DFT results

monoclinic tungsten rhenium oxide (WReO₆) in P2₁/m, monoclinic, on the lattice of WMoO6
functional: r²SCAN+rVV10
theoretical energy gap: 0.00 eV